First-principles data

## the gas-phase ion-pair formation e⁻ + CHCl → CH⁺ + Cl⁻ + e⁻
CCSD(T)//ωB97X-D3(BJ) results
remark: not checked against measurements; a ground state's spin is unsure; spin-contaminated
thermochemical threshold at 0 K: 11.01 eV

## amorphous multicomponent oxide with In, Ga and Zn cations in a mole ratio of 4:2:3, In atom (bonded to 6 O; 3.67 Å from the defect) at interstitial H (charge +1; as a hydroxyl; nearest metals Zn at 2.3 Å, In at 2.6 Å, In at 2.6 Å, Zn at 2.6 Å and In at 3.0 Å)
HSE06 on r2SCAN geometries results
remark: such values missed their lab check, which had only other elements; a learned potential made the glass; the structure isn't a minimum in HSE06; includes a lasting rearrangement of the glass
¹¹⁵In NQCC (C_Q): -237 MHz

## rock-salt magnesia, Rh_Mg
DD-RSH-CAM results
d_min(Rh–O), q = +3: 1.88 Å
distance of the Rh atom from the lattice site, charge +3: 0.00 Å
d_min(Rh–O), q = +2: 1.97 Å
distance of the Rh atom from the lattice site, charge +2: 0.01 Å
d_min(Rh–O), q = +1: 2.06 Å
distance of the Rh atom from the lattice site, charge +1: 0.00 Å

## gas-phase reaction CH3CH(CH3)CH(CH3)CH3 → CH3CH(CH3)CHCH3 + CH3
a collision-limit estimate on r2SCAN-D4//PBE0-D3(BJ) with Lindemann falloff results
remark: not checked against measurements
log10(k_max / s⁻¹) at 300 °C in 100 Pa N2, with k_max an upper bound on the rate constant: -9.3

## the (32-54) twin boundary in hcp Ru
DFT (r2SCAN) results
radius of the largest empty sphere, measured to the nearest atom center: 2.25 Å

## alpha-aluminum oxide (R-3c, rhombohedral), Hf_Al, charge +1
hybrid DFT (HSE06) results
smallest eigenvalue of the on-site force-constant matrix of Hf: 28.6 eV/Å²
on-site IFC of Hf (intermediate axis): 36.5 eV/Å²
on-site force constant of Hf along the stiffest direction: 36.5 eV/Å²

## reaction NiH(g) + e⁻ → Ni⁺(g) + H⁻(g) + e⁻
B2GP-PLYP-D3(BJ)//ωB97X-D3(BJ) results
remark: not checked against measurements; the double hybrid and the other functionals disagree; spin-contaminated
thermochemical threshold at 0 K: 9.08 eV

## wurtzite-phase Al0.67Sc0.33N(0001) layer between two molybdenum (110) contacts held at the same potential, 8 cation planes thick, ordered alloy with zigzag chains of the rarer cation, bcc Mo strained to fit the film, abrupt single-domain model, with 1 N added for each outermost cation at its top interface, polarized away from the top interface
TASK on r2SCAN+rVV10 geometries results
remark: not checked against measurements; an electrode reconstructed
out-of-plane internal field E_int in the film (positive if parallel to the polarization): -5.3 MV/cm

## amorphous SiO2 with 4.1 OH/nm², reaction O-H* + Ru(cymene)(chd) → O-Ru(chd)(cymene·H)* (Ru(cymene)(chd) = (1,3-cyclohexadiene)(p-cymene)ruthenium), 1.45 nm² cell, gas at 10 Pa
transition-state theory on optB88-vdW//r2SCAN+rVV10 results
remark: r2SCAN+rVV10 missed its lab check on sticking probabilities; a lower path may exist; one patch of a glass that a learned potential made; the adsorbed and transition states count from slightly different forms of the surface; the reference surface relaxed to a lower form; the slab has a lower form; with estimated vibrations
log10 of the rate constant from the adsorbed state in s⁻¹ at 250 °C: -0.5

## 4H-silicon carbide, Sn_C, 4H polytype, hexagonal (h) C site, charge +2, no free-carrier scattering, 1e20 defects/cm³, averaged over directions
r2SCAN + T-matrix and Boltzmann transport results
remark: this method missed its lab check on dopants that give free carriers; the defect's scattering is probably a little low; rough, as its electronic state depends on the k-points
phononic thermal conductivity kph at 200 K: 147 W/m-K
phononic thermal conductivity kph at 400 K: 84.0 W/m-K
phononic thermal conductivity kph at 600 K: 63.7 W/m-K

## gaseous IrCp(OH2)⁻, quartet, in loosely held pieces, anion of: aqua(cyclopentadienyl)iridium
ωB97X-D3(BJ) results
smallest Ir–C separation: 2.256 Å
Ir-O internuclear distance: 3.458 Å

## Si substituting for Ni at the Σ5 (310)[001] symmetric tilt grain boundary in fluorite NiSi2, one antisite atom per 0.92 nm²
DFT (PBEsol) results
remark: not checked against measurements
ΔE_seg for the lowest-energy segregation site, bulk NiSi2 substitutional reference (negative = attractive): -1.53 eV

## S in place of one Mo atom 3.1 Å below the Si-terminated tetragonal MoSi2(112) surface, S relaxes off the site
BEEF-vdW on rescaled rev-vdW-DF2 geometries results
remark: the same calculation in rev-vdW-DF2 missed its lab check on pure metals
substitutional formation energy E_f (μ_S from gaseous H2S minus H2, μ_Mo from bulk solid Mo): 4.15 eV
solute segregation energy (zero at the corresponding site 5.0 Å deep, negative where this site is more stable): -0.80 eV

## N2* → 2 N* on Co/Si-terminated CoSi(100)
rev-vdW-DF2 results
remark: not checked against measurements
reaction energy E_rxn, non-interacting separate adsorbates: 0.89 eV

## α-Ga2O3 (R-3c), Ta on Ga's site, charge +2, no free-carrier scattering, 1e20 defects/cm³, averaged over directions
HSE06 (partly with r2SCAN force constants) + T-matrix and Boltzmann transport results
remark: the same calculation in r2SCAN missed its lab check on dopants that give free carriers
lattice thermal conductivity at 300 K with defect scattering from the mass difference only: 12.8 W/m-K

## LiTaO3 (lithium tantalate) (R3c, rhombohedral), LiNbO3-type structure, in tension along [2-1-13], other stresses relaxed
DFT (r2SCAN) results
remark: not checked against measurements
engineering strain corresponding to the ideal tensile strength: 8.8 %

## the gas-phase reaction RhCp(chd) + H2 → RhH(chd) + CpH, chd: 1,3-cyclohexadiene
transition-state theory on ωB97M(2)//PBE0-D3(BJ) results
remark: not checked against measurements; the saddle lies below the separated products; oxidative addition wasn't searched
log10 of the pseudo-first-order rate constant in s⁻¹ at 100 Pa of co-reactant and 200 °C: -19.4
log10 of the pseudo-first-order rate constant in s⁻¹ at 100 Pa of co-reactant and 300 °C: -14.3
log10 of the pseudo-first-order rate constant in s⁻¹ at 100 Pa of co-reactant and 400 °C: -10.7

## dissociative electron attachment to gas-phase SiOCl2 yielding Cl⁻ and SiOCl
PBE0-D3(BJ)//ωB97X-D3(BJ) results
remark: not checked against measurements
thermochemical threshold at 0 K: 0.73 eV

## amorphous In-Zn oxide (In:Zn = 1:1), O atom (bonded to 4 In; 3.28 Å from the defect) at interstitial H (charge -1; as a hydroxyl; nearest metals In at 2.7 Å, In at 2.7 Å, In at 2.9 Å, In at 3.1 Å and Zn at 3.1 Å)
DFT (r2SCAN) results
remark: not checked against measurements; a learned potential made the glass; it may ionize in a larger cell; metals trap two of the electrons, and in HSE06 such forms are almost never as stable as charge +1; includes a lasting rearrangement of the glass; without the cell's charged background, about 0.2 eV higher per unit of positive charge; with the core hole its sign may differ
initial-state O 1s core-level binding energy shift relative to the O average in the defect-free film: 0.05 eV
O 1s binding energy shift in the initial-state approximation, relative to the same atom without the defect: -0.12 eV

## P + Ir system (two neutral atoms in free space), lowest electronic state found, head-on collision, by centre-of-mass energy
scalar-relativistic LDA results
remark: not checked against measurements
r_min at 1000 eV: 0.579 Å
r_min at 3000 eV: 0.4077 Å

## charge-compensated Y/Si co-doped polar orthorhombic HfO2 (Pca2_1) with Y on 6.25% and Si on 3.12% of cation sites and vacancies on 1.56% of O sites, stress-free, one quasi-random Hf29Y2SiO63 cell, uniform polarization reversal with oxygen crossing the cation planes, through Pbcm
r2SCAN+rVV10 results
mean anion displacement relative to the cations: 0.742 Å
effective charge of an anion over its travel: -2.03 e

## amorphous In-Ga-O with In:Ga = 1:1, metal with a share of the trapped electrons at an O vacancy (charge 0)
LAK on r2SCAN geometries results
remark: such values missed their lab check; a learned potential made the glass; some sites may ionize in a larger cell; some sites aren't minima in HSE06; some sites include a lasting rearrangement of the glass
absolute ⁷¹Ga C_Q (mean of 14 sites where that metal is Ga): 21.1 MHz
lower end of the range of unsigned ⁷¹Ga quadrupole couplings C_Q at 14 such gallium sites: 12.8 MHz
⁷¹Ga nuclear quadrupole coupling constant C_Q (largest absolute value, 14 sites with Ga in that position): 40.0 MHz
1σ site-to-site scatter of the unsigned ⁷¹Ga quadrupole coupling C_Q (e²qQ/h) for 14 sites where the atom in question is Ga: 6.6 MHz
size of the quadrupole coupling C_Q of ⁷¹Ga (mean over the 11 sites where it's bonded to 3 O): 22.2 MHz
size of the quadrupole coupling C_Q of ⁷¹Ga (mean over the 3 sites where it's bonded to 4 O): 17.4 MHz

## beta-Si3N4 (P63/m), Pt on Si's site, charge +1, spin 1/2, about Cs symmetry, nucleus: N with 2 Si at 1.74 Å and 1 Pt at 1.84 Å, 1.84 Å from the atom with the most spin
PBEsol on HSE06 geometries results
¹⁴N Fermi contact hyperfine constant: 8.79 MHz
¹⁴N anisotropic hyperfine constant b (A∥ = a + 2b): 5.74 MHz
¹⁴N NQCC: -1.39 MHz
net spin within the atom's Voronoi cell: 0.090 electrons

## amorphous In-Ga-O with In:Ga = 1:5, O atom (bonded to 3 Ga at 1.84 to 2.03 Å), defect-free, quenched sample 1
LAK on r2SCAN geometries results
remark: such values missed their lab check; a learned potential made the glass
oxygen-17 quadrupolar coupling C_Q: 3.29 MHz

## AlF2I adsorbed on Al/Ni-terminated NiAl(110)
r2SCAN+rVV10//rev-vdW-DF2 results
remark: the same calculation in rev-vdW-DF2 missed its lab check; a bond is so stretched that an adsorbate may be little more than its pieces
adsorption energy ΔE_ads (exothermic negative): -2.46 eV
formation energy referenced to solid Al and gas-phase HF, HI and H2: -5.93 eV

## decomposition TiHCl3* → TiCl3* + H* over Al-terminated γ-TiAl(110)
harmonic transition-state theory on r2SCAN+rVV10//rev-vdW-DF2 results
remark: the same calculation in rev-vdW-DF2 missed its lab check on barriers; the energy of spin polarization is rev-vdW-DF2's; the slab's lower magnetic state isn't used
log₁₀(k_−1/s⁻¹), reverse step, per site with θ = 1 for each reacting adsorbate, T = 300 °C: 8.2

## gas-phase reaction SeH(NHMe) → Se + MeNH2
ωB97M(2)//PBE0-D3(BJ) results
remark: not checked against measurements
ΔH_rxn at 298 K: 122.8 kJ/mol

## amorphous multicomponent oxide with In, Ga and Zn cations in a mole ratio of 1:2:1, O atom (bonded to 2 Ga and 1 Zn; to 1 In, 2 Ga and 1 Zn without the defect; 3.04 Å from the defect) at interstitial H (charge -1; as H on metal; nearest metals Zn at 1.6 Å, In at 1.9 Å, Ga at 2.8 Å, In at 2.9 Å and In at 2.9 Å)
LAK on r2SCAN geometries results
remark: such values missed their lab check; a learned potential made the glass; usually not the lowest form at this charge
oxygen-17 quadrupolar coupling C_Q: 4.15 MHz

## α-PbO2-structured TiO2 with 5 Ge replacing Ti for every 8 formula units, one quasi-random cell, stress-free
HSE06 on r2SCAN+rVV10 geometries results
remark: the same calculation in r2SCAN+rVV10 missed its lab check; these methods wrongly put other TiO2 phases below rutile; the α-PbO2-type cell's phonons weren't tested
energy difference ΔE relative to the rutile structure: 36.6 meV per formula unit

## gaseous HfCl(OEt)⁻, doublet, anion of: chloro(ethoxo)hafnium
ωB97X-D3(BJ) results
zero-point energy EZP: 1.915 eV

## hexagonal SiC (4H, P6₃mc) with 1.0×10²¹ In atoms/cm³ occupying 2.08% of the Si positions, periodic array of neutral dopants, site beside 4 C (hexagonal), at the undoped r2SCAN lattice, site symmetry 3m, no spin-orbit coupling
TASK on r2SCAN geometries results
remark: the same calculation in HSE06 missed its lab check; another form is close in energy, and other methods may prefer it
c-axis optical effective mass of the pure host with the Fermi level rigidly shifted to give the same hole density: 0.942 m0
conductivity effective mass perpendicular to c for the undoped host with rigid bands at the same hole concentration: 1.07 m0

## sinoite (disilicon dinitride oxide), P_Si, charge 0, spin 1/2, about C1 symmetry, nucleus: N with 1 P at 1.70 Å and 2 Si at 1.73 to 1.75 Å, 1.7 Å from the atom with the most spin
r2SCAN on HSE06 geometries results
remark: this charge is never the stable one
¹⁴N NQCC: -2.94 MHz
net spin within the atom's Voronoi cell: 0.045 electrons